Relaxed structures from a DFT study of interstitial O near the interface of Al2O3 on Al0.25Ga0.75N(0001)

They can include metastable forms and reference structures, such as a clean host or a free molecule. Learned potentials proposed many of the starting structures, and made any amorphous part.

A periodic cell (Al71Ga56H4N75O80, charge +2), relaxed in r2SCAN:
286
Lattice="11.4785 0 0 -0.4415 11.47 0 -0.3357 -0.4538 23.5157" pbc="T T T"
N 3.492 0.887 0.022
N 5.573 3.178 0.045
N 2.529 3.999 0.125
N 10.95 4.797 0.105
N 7.839 5.498 0.066
N 0.808 10.088 0.06
N 0.361 1.684 0.186
N 8.721 2.401 0.16
N 4.71 6.29 0.203
N 6.915 8.592 0.186
N 6.538 0.167 0.331
N 1.738 7.08 0.275
N 10.043 7.84 0.323
N 3.949 9.329 0.257
N 9.115 10.921 0.343
Al 5.172 1.461 0.723
Ga 2.183 2.179 0.717
Ga 10.483 3.01 0.725
Ga 7.341 3.726 0.67
Ga 4.319 4.466 0.762
Ga 1.219 5.255 0.793
Ga 9.571 5.996 0.794
Ga 6.534 6.763 0.771
Al 3.487 7.574 0.84
Ga 0.357 8.35 0.838
Ga 2.569 10.623 0.754
Ga 10.969 11.34 0.781
Al 8.285 0.723 0.882
Ga 8.664 9.078 0.878
Al 5.664 9.836 0.854
N 5.17 1.395 2.681
N 2.151 2.166 2.704
N 10.527 2.972 2.689
N 7.383 3.741 2.68
N 4.31 4.49 2.731
N 6.514 6.803 2.735
N 3.399 7.561 2.735
N 2.56 10.667 2.726
N 10.97 11.369 2.732
N 8.25 0.687 2.786
N 1.24 5.303 2.754
N 9.611 6.003 2.755
N 0.397 8.302 2.786
N 8.722 9.065 2.8
N 5.662 9.896 2.751
Al 6.492 0.185 3.32
Al 3.44 0.931 3.331
Ga 0.365 1.696 3.337
Ga 8.742 2.521 3.292
Ga 5.63 3.198 3.31
Ga 2.543 3.975 3.331
Ga 7.828 5.516 3.34
Ga 4.748 6.282 3.343
Ga 3.871 9.361 3.339
Ga 9.199 10.853 3.308
Ga 10.955 4.747 3.364
Al 1.684 7.042 3.362
Ga 10.078 7.79 3.357
Ga 6.948 8.578 3.389
Ga 0.82 10.104 3.379
N 6.551 0.193 5.258
N 3.411 0.894 5.264
N 0.299 1.711 5.314
N 8.781 2.532 5.279
N 5.635 3.215 5.288
N 2.536 3.969 5.296
N 10.931 4.7 5.335
N 7.807 5.566 5.303
N 4.791 6.311 5.312
N 1.672 7.03 5.269
N 10.049 7.815 5.316
N 3.859 9.39 5.307
N 0.843 10.111 5.337
N 9.218 10.777 5.279
N 6.987 8.568 5.356
Ga 8.388 0.7 5.597
Ga -0.066 -0.101 5.932
Ga 5.176 1.438 5.895
Ga 2.088 2.19 5.931
Al 10.504 2.963 5.936
Ga 7.391 3.771 5.89
Ga 4.304 4.51 5.883
Ga 1.222 5.253 5.935
Ga 9.608 6.013 5.903
Al 6.519 6.814 5.9
Ga 3.43 7.577 5.902
Ga 0.352 8.312 5.92
Al 8.744 9.04 5.897
Ga 5.648 9.872 5.901
Al 2.561 10.625 5.915
N 8.771 0.456 7.592
N 4.242 4.496 7.836
N 6.499 6.846 7.797
N 8.77 8.952 7.807
N 2.582 10.599 7.829
N -0.007 -0.092 7.91
N 5.094 1.468 7.88
N 2.007 2.228 7.923
N 10.462 2.914 7.863
N 7.372 3.833 7.855
N 1.245 5.218 7.923
N 9.614 5.97 7.857
N 3.422 7.611 7.865
N 0.351 8.293 7.881
N 5.575 9.871 7.884
N 7.879 1.04 8.278
Ga 5.603 3.267 8.441
Ga 4.741 6.295 8.415
Ga 3.308 0.926 8.513
Al 0.284 1.673 8.543
Al 8.709 2.736 8.492
Al 2.55 3.963 8.482
Ga 10.924 4.724 8.509
Ga 7.814 5.608 8.473
Ga 1.679 7.034 8.505
Ga 10.09 7.705 8.517
Ga 6.962 8.613 8.457
Al 3.832 9.34 8.476
Ga 0.851 10.049 8.539
Ga 9.39 10.594 8.511
Ga 6.207 0.128 8.61
N 4.755 6.273 10.338
N 8.746 2.49 10.362
N 5.586 3.25 10.388
N 2.637 3.966 10.396
N 7.794 5.552 10.428
N 6.915 8.728 10.39
N 3.834 9.402 10.375
N 9.203 10.851 10.415
O 6.27 0.15 10.547
N 3.315 0.878 10.491
N 0.261 1.667 10.497
N 10.861 4.693 10.484
N 1.679 7.021 10.48
N 10.049 7.745 10.463
N 0.835 10.025 10.502
Ga 1.224 5.198 10.905
Ga 8.352 0.69 11.018
Ga 7.363 3.751 10.964
Al 4.357 4.568 11.003
Ga 6.477 6.867 10.988
Ga 3.47 7.577 10.994
Ga 8.729 9.074 11.039
Ga 4.974 1.59 11.101
Ga 2.03 2.235 11.094
Al 10.457 2.944 11.074
Al 5.536 9.841 11.061
Al 2.525 10.576 11.137
Ga -0.053 -0.198 11.203
Ga 9.528 6.005 11.21
Ga 0.326 8.238 11.169
H 8.015 0.546 12.501
O 1.161 4.996 12.726
O 6.586 7.369 12.736
O 7.311 3.358 12.765
O 4.736 4.764 12.755
O 3.87 7.483 12.787
O 9.055 8.946 12.84
O 5.304 9.93 12.773
O 4.694 2.031 12.891
O 10.374 2.98 12.881
O 2.561 10.765 12.915
O 1.84 2.432 12.999
O 8.982 6.09 13.026
O -0.271 10.717 12.989
O 0.224 7.861 13.054
Al 8.144 7.634 13.595
Al 5.67 3.395 13.673
Al 0.478 3.595 13.7
Al 5.308 8.303 13.745
Al 8.729 2.866 13.789
Al 3.987 6.037 13.818
Al 0.836 6.371 13.808
Al 4.116 10.755 13.891
Al 3.265 2.186 14.041
Al 10.563 9.166 13.988
Al 1.118 11.141 14.199
O 8.672 1.244 14.544
O -0.366 5.31 14.586
O 2.408 6.169 14.662
O 5.543 0.412 14.834
Al 9.334 5.695 14.829
O 6.958 8.564 14.775
O 4.142 3.551 14.86
O 5.103 6.776 14.927
O 4.224 9.309 14.898
O 3.102 0.661 14.988
O 9.612 7.594 14.989
O 0.431 0.793 15.063
O 6.707 2.911 15.092
O 9.032 3.943 15.09
O 0.725 9.628 15.117
O 9.464 10.188 15.125
Al 10.152 0.445 15.246
Al 7.051 1.076 15.447
O 0.886 3.345 15.412
O 7.52 5.851 15.52
Al 7.997 9.548 15.872
Al 6.51 7.231 16.038
Al 7.493 4.143 16.212
Al -0.11 4.741 16.347
Al 4.527 0.764 16.386
Al 2.355 6.366 16.434
O 7.274 11.028 16.424
Al 0.541 1.927 16.562
Al 4.339 3.878 16.611
Al 4.025 9.038 16.596
O 10.274 1.318 16.748
O 2.51 8.11 16.744
O 9.746 5.69 16.813
O 0.723 6.176 16.84
Al 0.98 9.113 16.782
Al 9.653 7.471 16.932
O 7.987 8.16 16.988
O 6.16 1.358 17.05
O 3.808 2.273 17.132
O 5.925 4.436 17.236
O 5.309 7.945 17.236
O 3.254 5.125 17.302
O 10.795 8.791 17.306
O 3.958 10.675 17.317
O -0.204 3.415 17.557
O 8.482 3.713 17.688
Al 7.161 0.306 17.956
O 1.502 1.321 17.987
Al 9.603 2.393 17.965
O 1.562 9.812 18.362
Al 9.076 5.253 18.575
O 8.488 1.118 18.669
Al 3.268 2.239 18.821
O 9.724 7.107 18.863
Al 5.064 7.584 18.962
Al 10.275 9.226 18.982
Al 1.518 -0.079 19.103
Al 5.885 4.552 19.068
O 5.899 10.717 19.104
O 2.104 3.592 19.214
O 8.676 10.026 19.214
Al 4.085 10.58 19.235
O -0.636 10.934 19.185
Al 0.28 3.361 19.343
Al 2.915 5.227 19.255
O 4.64 5.92 19.317
O 1.676 6.567 19.347
O 3.739 8.739 19.262
O 3.392 0.532 19.477
O 10.56 2.063 19.483
O 4.787 3.187 19.526
O 10.641 4.84 19.509
Al 1.941 8.371 19.523
Al 9.845 0.398 19.579
O 7.521 5.135 19.582
Al -0.183 6.578 19.7
Al 7.104 9.612 19.735
O 6.497 8.016 19.812
O 0.112 8.435 19.955
O 1.578 -0.343 21.024
O 6.701 1.98 21.229
O 0.541 3.517 21.224
O 3.028 5.044 21.179
O 3.98 10.533 21.199
O 9.291 0.529 21.305
O 2.045 8.584 21.345
O 3.4 2.206 21.434
Al 5.217 2.846 21.412
O 5.784 4.671 21.419
Al 3.175 0.379 21.55
O 8.922 3.764 21.473
Al 7.582 5.048 21.511
O 10.818 6.291 21.461
O 7.226 9.68 21.507
O 8.014 6.843 21.609
O 4.816 7.557 21.596
O 10.015 9.2 21.627
Al 0.47 9.516 21.623
Al 10.585 4.465 21.696
Al 8.323 2.036 21.77
Al 2.231 3.554 21.755
Al 4.46 5.811 21.846
Al 6.619 7.991 21.751
Al 3.665 8.921 21.903
Al 9.625 7.46 22.01
Al 8.74 10.396 22.033
H 0.028 1.211 22.679
H 6.237 -0.302 22.819
H 1.37 6.647 22.769

A periodic cell (Al71Ga56H4N75O80), relaxed in r2SCAN:
286
Lattice="11.4785 0 0 -0.4415 11.47 0 -0.3357 -0.4538 23.5157" pbc="T T T"
N 3.486 0.889 0.012
N 5.574 3.179 0.034
N 8.72 2.398 0.143
N 2.521 4 0.117
N 10.946 4.797 0.102
N 7.842 5.496 0.055
N 0.793 10.094 0.05
N 0.352 1.683 0.186
N 4.709 6.292 0.179
N 6.917 8.594 0.177
N 3.942 9.333 0.244
N 6.532 0.166 0.308
N 1.73 7.082 0.263
N 10.041 7.843 0.312
N 9.11 10.923 0.321
Al 5.17 1.46 0.718
Ga 2.176 2.181 0.717
Ga 10.474 3.009 0.735
Ga 7.346 3.721 0.673
Ga 2.557 10.626 0.746
Ga 4.316 4.469 0.751
Ga 1.215 5.256 0.796
Ga 9.57 6.001 0.798
Ga 6.533 6.76 0.763
Al 3.483 7.572 0.825
Ga 0.352 8.355 0.84
Al 5.66 9.837 0.848
Ga 10.953 11.342 0.796
Al 8.28 0.72 0.871
Ga 8.667 9.089 0.883
N 5.168 1.392 2.665
N 2.15 2.169 2.691
N 10.519 2.97 2.691
N 7.398 3.727 2.671
N 4.31 4.492 2.712
N 1.238 5.303 2.749
N 6.519 6.791 2.718
N 3.394 7.554 2.713
N 5.658 9.889 2.737
N 2.545 10.668 2.705
N 10.951 11.371 2.739
N 8.24 0.682 2.752
N 9.612 6.013 2.753
N 0.394 8.307 2.784
N 8.728 9.086 2.798
Al 6.501 0.181 3.327
Al 3.436 0.929 3.32
Ga 0.365 1.697 3.347
Ga 8.738 2.481 3.33
Ga 5.637 3.199 3.297
Ga 2.546 3.975 3.334
Ga 7.832 5.501 3.345
Ga 4.749 6.282 3.34
Ga 3.857 9.359 3.321
Ga 10.95 4.747 3.37
Al 1.681 7.043 3.365
Ga 10.071 7.804 3.373
Ga 6.957 8.569 3.377
Ga 0.808 10.114 3.392
Ga 9.169 10.884 3.371
N 6.526 0.171 5.236
N 3.399 0.89 5.237
N 0.319 1.718 5.309
N 8.796 2.485 5.289
N 5.65 3.223 5.254
N 2.548 3.97 5.291
N 10.935 4.706 5.331
N 7.819 5.538 5.3
N 4.798 6.313 5.299
N 1.667 7.032 5.264
N 10.041 7.835 5.327
N 7.004 8.542 5.323
N 3.825 9.377 5.267
N 0.834 10.124 5.342
N 9.187 10.827 5.324
Ga 5.161 1.446 5.848
Ga 5.627 9.818 5.843
Ga 8.322 0.687 5.863
Ga 2.105 2.186 5.947
Al 10.517 2.96 5.937
Ga 7.42 3.731 5.903
Ga 4.324 4.507 5.884
Ga 1.23 5.253 5.944
Ga 9.612 6.023 5.913
Al 6.537 6.795 5.898
Ga 3.429 7.577 5.909
Ga 0.353 8.324 5.934
Al 8.738 9.079 5.92
Al 2.56 10.628 5.927
Ga -0.081 -0.087 5.96
N 8.325 0.717 7.829
N 5.165 1.456 7.802
N 10.52 2.906 7.847
N 4.282 4.487 7.827
N 6.544 6.794 7.786
N 8.753 9.096 7.821
N 5.58 9.812 7.774
N 2.591 10.607 7.837
N -0.052 -0.056 7.922
N 2.082 2.216 7.933
N 7.448 3.692 7.857
N 1.267 5.223 7.919
N 9.628 6.011 7.858
N 3.437 7.618 7.86
N 0.357 8.318 7.885
Ga 6.527 0.161 8.16
Al 8.769 2.455 8.444
Ga 5.64 3.226 8.438
Ga 4.765 6.298 8.407
Ga 6.964 8.602 8.444
Ga 3.434 0.917 8.54
Al 0.347 1.685 8.541
Al 2.585 3.966 8.48
Ga 10.926 4.724 8.499
Ga 7.85 5.515 8.463
Ga 1.689 7.053 8.508
Ga 10.066 7.794 8.505
Al 3.869 9.363 8.491
Ga 0.825 10.096 8.541
Ga 9.195 10.879 8.5
O 5.889 11.205 9.951
N 8.821 2.501 10.318
N 4.772 6.279 10.32
N 5.612 3.269 10.375
N 2.666 3.982 10.394
N 7.83 5.513 10.414
N 6.95 8.636 10.386
N 3.844 9.365 10.405
N 9.208 10.876 10.449
N 3.42 0.894 10.526
N 0.32 1.681 10.493
N 10.906 4.714 10.471
N 1.692 7.032 10.478
N 10.071 7.763 10.454
N 0.869 10.055 10.51
Ga 7.42 3.697 10.91
Ga 1.255 5.213 10.9
Al 10.496 2.96 11.039
Al 4.4 4.575 10.974
Ga 6.51 6.818 10.971
Ga 3.487 7.555 11.029
Ga 8.741 9.091 11.001
Al 5.601 9.811 11.043
Ga 2.095 2.236 11.083
Ga 0.348 8.264 11.147
Al 2.576 10.591 11.146
Ga -0.05 -0.186 11.187
Ga 8.484 0.782 11.211
Ga 5.093 1.609 11.221
Ga 9.553 6.008 11.172
N 6.594 0.405 11.275
H 9.115 0.989 12.61
O 7.349 3.289 12.748
O 4.816 4.772 12.71
O 1.208 5.051 12.738
O 6.582 7.243 12.748
O 3.804 7.303 12.834
O 9.031 8.947 12.829
O 5.292 9.687 12.761
O 10.439 3.067 12.861
O 4.646 2.144 12.979
O 1.834 2.486 12.989
O 9.017 6.094 13.002
O -0.242 10.718 12.985
O 2.612 10.793 12.957
O 0.221 7.903 13.059
Al 5.716 3.451 13.613
Al 8.132 7.614 13.564
Al 8.813 2.8 13.704
Al 0.504 3.642 13.684
Al 5.253 8.113 13.728
Al 0.833 6.415 13.807
Al 4.199 10.597 13.825
Al 3.925 5.832 13.914
Al 10.547 9.201 13.941
Al 3.226 2.323 14.077
Al 1.562 -0.261 14.202
O -0.361 5.338 14.602
O 8.601 1.283 14.668
O 2.339 6.194 14.746
O 5.472 0.346 14.797
O 3.997 3.846 14.836
Al 9.321 5.673 14.793
O 6.931 8.496 14.767
O 4.201 9.207 14.897
O 0.351 0.831 15.019
O 8.984 3.913 15.025
O 5.074 6.665 14.962
O 9.599 7.584 14.988
O 2.987 0.844 15.066
O 6.539 2.939 15.128
O 0.749 9.71 15.149
O 9.429 10.18 15.112
Al 10.096 0.433 15.278
Al 6.957 1.077 15.429
O 0.883 3.364 15.41
O 7.519 5.829 15.501
Al 7.957 9.508 15.842
Al 6.486 7.185 16.032
Al 7.471 4.129 16.174
Al 4.434 0.767 16.337
Al -0.126 4.735 16.347
O 7.215 10.979 16.401
Al 0.529 1.919 16.531
Al 2.29 6.375 16.5
Al 4.337 3.967 16.598
Al 3.995 9.014 16.593
O 10.285 1.251 16.801
O 9.72 5.669 16.798
O 2.46 8.117 16.798
Al 0.968 9.171 16.795
Al 9.643 7.461 16.903
O 6.093 1.312 17.028
O 0.682 6.127 16.972
O 7.971 8.14 16.988
O 3.818 2.348 17.094
O 5.285 7.927 17.236
O 5.921 4.491 17.253
O 10.788 8.79 17.296
O 3.902 10.668 17.286
O 3.248 5.173 17.358
O -0.241 3.389 17.537
O 8.457 3.693 17.659
Al 7.127 0.278 17.918
Al 9.578 2.376 17.947
O 1.502 1.329 17.966
O 1.552 9.841 18.387
Al 9.064 5.241 18.548
O 8.446 1.101 18.645
Al 3.265 2.262 18.78
O 9.716 7.102 18.845
Al 5.051 7.585 18.962
Al 10.259 9.216 18.97
Al 1.498 -0.054 19.107
Al 5.881 4.561 19.079
O 5.869 10.7 19.081
O 2.086 3.592 19.207
O 8.66 10.021 19.198
Al 4.052 10.586 19.206
O -0.653 10.932 19.185
Al 0.258 3.351 19.324
Al 2.908 5.228 19.268
O 3.727 8.742 19.258
O 4.638 5.929 19.365
O 1.683 6.572 19.384
O 3.385 0.559 19.456
O 10.525 2.059 19.477
O 4.775 3.198 19.524
O 10.632 4.832 19.486
Al 1.928 8.378 19.52
Al 9.815 0.388 19.552
O 7.527 5.125 19.579
Al -0.188 6.568 19.667
Al 7.085 9.609 19.717
O 6.49 8.011 19.805
O 0.1 8.43 19.939
O 1.564 -0.32 21.02
O 6.698 1.985 21.214
O 0.529 3.509 21.212
O 3.021 5.034 21.182
O 3.961 10.545 21.18
O 9.273 0.524 21.282
O 2.031 8.607 21.338
O 3.397 2.21 21.437
Al 5.212 2.847 21.414
O 5.788 4.671 21.411
O 10.808 6.283 21.439
Al 3.168 0.39 21.548
O 8.922 3.761 21.466
Al 7.585 5.047 21.509
O 7.214 9.683 21.49
O 8.01 6.846 21.6
O 4.808 7.571 21.591
O 10.005 9.199 21.608
Al 0.456 9.53 21.617
Al 10.581 4.461 21.696
Al 6.615 7.995 21.748
Al 8.319 2.034 21.76
Al 2.22 3.549 21.752
Al 4.459 5.816 21.82
Al 3.655 8.934 21.893
Al 9.624 7.457 22
Al 8.731 10.395 22.019
H 0.015 1.206 22.679
H 6.226 -0.303 22.798
H 1.353 6.647 22.758

A periodic cell (Al71Ga56H4N75O80, charge -2), relaxed in r2SCAN:
286
Lattice="11.4785 0 0 -0.4415 11.47 0 -0.3357 -0.4538 23.5157" pbc="T T T"
N 3.495 0.892 0.002
N 5.584 3.183 0.026
N 7.857 5.497 0.046
N 0.799 10.096 0.041
N 8.734 2.4 0.132
N 2.528 4.002 0.112
N 10.958 4.798 0.093
N 0.362 1.685 0.183
N 4.718 6.295 0.167
N 6.932 8.594 0.164
N 3.952 9.336 0.23
N 6.544 0.169 0.292
N 1.741 7.084 0.254
N 10.057 7.842 0.295
N 9.123 10.924 0.304
Al 5.179 1.463 0.712
Ga 2.185 2.184 0.721
Ga 10.485 3.012 0.739
Ga 7.361 3.722 0.672
Ga 4.324 4.475 0.748
Ga 2.565 10.628 0.739
Ga 1.225 5.26 0.799
Ga 9.584 6.003 0.796
Ga 6.544 6.757 0.754
Al 3.494 7.573 0.818
Ga 0.366 8.357 0.841
Al 5.673 9.838 0.836
Ga 10.963 11.344 0.798
Al 8.295 0.722 0.861
Ga 8.686 9.091 0.872
N 5.178 1.398 2.647
N 8.257 0.684 2.733
N 2.161 2.174 2.686
N 10.531 2.973 2.691
N 7.416 3.727 2.661
N 4.32 4.5 2.702
N 1.251 5.309 2.749
N 9.628 6.017 2.746
N 6.532 6.784 2.698
N 3.406 7.555 2.698
N 5.674 9.889 2.716
N 2.554 10.674 2.688
N 10.963 11.375 2.738
N 0.413 8.311 2.779
N 8.755 9.092 2.778
Al 6.516 0.187 3.309
Al 3.447 0.931 3.32
Ga 8.749 2.476 3.343
Ga 5.649 3.208 3.293
Ga 2.561 3.978 3.347
Ga 7.847 5.502 3.347
Ga 4.76 6.291 3.349
Ga 3.865 9.362 3.312
Ga 0.38 1.7 3.361
Ga 10.965 4.749 3.381
Al 1.702 7.05 3.379
Ga 10.091 7.808 3.379
Ga 6.983 8.562 3.352
Ga 0.824 10.12 3.404
Ga 9.179 10.89 3.381
N 6.539 0.182 5.193
N 3.408 0.893 5.221
N 5.665 3.24 5.232
N 3.833 9.389 5.236
N 0.336 1.722 5.313
N 8.807 2.475 5.296
N 2.564 3.974 5.293
N 10.952 4.706 5.333
N 7.837 5.538 5.292
N 4.811 6.328 5.298
N 1.695 7.042 5.272
N 10.068 7.838 5.322
N 7.049 8.523 5.271
N 0.851 10.133 5.346
N 9.195 10.835 5.327
Ga 5.175 1.455 5.834
Ga 5.658 9.809 5.776
Ga 8.306 0.676 5.899
Ga 7.431 3.732 5.91
Ga 4.34 4.518 5.9
Ga 9.629 6.027 5.922
Al 6.554 6.801 5.898
Al 8.758 9.08 5.921
Ga -0.069 -0.083 5.98
Ga 2.128 2.185 5.977
Al 10.529 2.958 5.951
Ga 1.252 5.262 5.963
Ga 3.457 7.614 5.963
Ga 0.378 8.33 5.954
Al 2.587 10.635 5.954
N 5.665 9.751 7.632
N 5.175 1.497 7.742
N 4.293 4.506 7.833
N 6.561 6.788 7.779
N 8.788 9.097 7.813
N 2.609 10.63 7.847
N -0.045 -0.048 7.931
N 8.293 0.7 7.869
N 2.099 2.222 7.948
N 10.523 2.903 7.852
N 7.462 3.698 7.853
N 1.284 5.238 7.926
N 9.644 6.016 7.858
N 3.476 7.688 7.899
N 0.378 8.328 7.895
Ga 6.476 0.115 8.218
Ga 5.648 3.223 8.442
Ga 4.764 6.331 8.424
Ga 6.982 8.611 8.416
Al 8.764 2.445 8.464
Al 2.598 3.972 8.496
Ga 10.939 4.726 8.508
Ga 7.859 5.521 8.463
Ga 1.737 7.086 8.529
Ga 10.085 7.802 8.513
Ga 9.2 10.884 8.527
Ga 3.498 0.909 8.602
Al 0.365 1.691 8.559
Ga 0.86 10.11 8.558
Al 4.006 9.548 8.653
O 4.973 11.037 9.581
N 8.811 2.509 10.322
N 4.763 6.252 10.335
N 5.62 3.211 10.38
N 2.663 3.988 10.408
N 7.807 5.547 10.406
N 6.9 8.735 10.356
N 0.314 1.694 10.505
N 10.891 4.711 10.475
N 1.65 7.009 10.488
N 10.045 7.775 10.46
N 3.724 9.273 10.531
N 0.829 10.065 10.525
N 9.203 10.893 10.469
N 3.379 0.904 10.585
Ga 7.418 3.707 10.883
Ga 1.241 5.202 10.908
Ga 6.477 6.893 10.935
Al 10.481 2.951 11.046
Al 4.418 4.533 10.986
Ga 8.7 9.12 10.989
Al 5.57 10.07 11.038
Ga 2.104 2.235 11.101
Ga 3.453 7.51 11.075
Ga 0.332 8.269 11.137
Ga -0.076 -0.168 11.196
Ga 5.219 1.424 11.181
Ga 9.535 6.014 11.158
Al 2.541 10.574 11.183
Ga 8.402 0.772 11.269
N 6.666 0.316 11.624
H 9.322 1.135 12.536
O 7.418 3.33 12.732
O 4.843 4.735 12.726
O 6.557 7.218 12.734
O 5.23 9.598 12.745
O 1.224 5.074 12.76
O 9.002 8.948 12.825
O 10.476 3.137 12.866
O 3.747 7.188 12.876
O 4.646 2.138 12.97
O 1.83 2.503 13.009
O 9.011 6.107 13
O -0.257 10.718 13.005
O 2.585 10.807 13.007
O 0.207 7.922 13.071
Al 5.786 3.395 13.509
Al 8.095 7.612 13.54
Al 8.862 2.773 13.667
Al 0.532 3.656 13.686
Al 5.189 8.051 13.693
Al 0.84 6.441 13.816
Al 4.209 10.556 13.8
Al 10.515 9.206 13.91
Al 3.898 5.732 13.966
Al 3.25 2.333 14.054
Al 1.564 -0.248 14.208
O -0.364 5.392 14.634
O 8.591 1.282 14.669
O 5.429 0.306 14.815
Al 9.31 5.673 14.771
O 2.303 6.202 14.808
O 6.916 8.469 14.765
O 3.877 3.9 14.857
O 4.165 9.169 14.896
O 0.334 0.844 15.012
O 8.982 3.902 15.008
O 5.059 6.624 14.976
O 9.576 7.589 14.997
O 2.957 0.902 15.103
O 6.495 2.936 15.096
O 9.425 10.172 15.114
O 0.78 9.745 15.187
Al 10.084 0.429 15.264
Al 6.928 1.06 15.376
O 0.837 3.381 15.425
O 7.517 5.818 15.506
Al 7.945 9.487 15.819
Al 6.464 7.168 16.013
Al 7.46 4.11 16.14
Al 4.412 0.767 16.321
Al -0.151 4.732 16.352
O 7.197 10.956 16.378
Al 0.517 1.917 16.519
Al 2.253 6.363 16.549
Al 4.316 3.975 16.585
Al 3.977 8.999 16.585
O 10.278 1.227 16.805
O 9.705 5.67 16.814
Al 0.969 9.193 16.813
Al 9.625 7.464 16.891
O 2.437 8.105 16.855
O 6.09 1.31 17
O 7.959 8.144 16.999
O 3.826 2.356 17.113
O 0.669 6.071 17.085
O 5.91 4.481 17.242
O 5.272 7.918 17.236
O 10.793 8.777 17.303
O 3.887 10.66 17.285
O 3.251 5.178 17.393
O -0.271 3.376 17.542
O 8.44 3.68 17.646
Al 7.119 0.269 17.881
Al 9.565 2.365 17.934
O 1.481 1.339 17.977
O 1.559 9.857 18.407
Al 9.059 5.23 18.537
O 8.432 1.086 18.632
Al 3.274 2.269 18.788
O 9.713 7.107 18.858
Al 5.053 7.581 18.958
Al 10.254 9.194 18.975
Al 1.489 -0.044 19.114
Al 5.886 4.554 19.058
O 5.865 10.7 19.064
O 2.085 3.588 19.218
O 8.659 10.015 19.196
Al 4.045 10.587 19.188
O -0.656 10.918 19.193
Al 0.251 3.333 19.314
Al 2.916 5.222 19.277
O 3.735 8.741 19.273
O 4.652 5.926 19.383
O 1.706 6.572 19.418
Al 9.805 0.376 19.535
O 3.385 0.565 19.457
O 10.506 2.049 19.477
O 4.783 3.201 19.536
O 10.626 4.82 19.491
Al 1.936 8.378 19.517
O 7.527 5.117 19.574
Al -0.174 6.555 19.637
Al 7.08 9.611 19.701
O 6.494 8.009 19.798
O 0.111 8.421 19.932
O 1.563 -0.309 21.023
O 6.706 1.987 21.212
O 0.53 3.492 21.209
O 3.031 5.026 21.186
O 3.968 10.552 21.173
O 9.27 0.518 21.271
O 2.036 8.621 21.336
O 3.404 2.211 21.436
Al 5.223 2.852 21.422
O 5.8 4.671 21.422
O 10.826 6.279 21.426
Al 3.174 0.394 21.543
O 8.928 3.761 21.46
Al 7.593 5.045 21.507
O 7.215 9.685 21.476
O 8.021 6.844 21.588
O 4.818 7.574 21.586
O 10.01 9.195 21.592
Al 0.461 9.533 21.611
Al 2.222 3.544 21.748
Al 10.589 4.461 21.683
Al 6.625 7.994 21.738
Al 8.33 2.034 21.752
Al 4.471 5.817 21.809
Al 3.665 8.939 21.881
Al 9.64 7.449 21.983
Al 8.736 10.39 22.004
H 0.025 1.209 22.677
H 1.358 6.644 22.749
H 6.237 -0.296 22.782
